Calculated properties

## monoclinic Ca3Mg5Si4 in No. 6
DFT-r2SCAN results
heat of formation: -0.41 eV/atom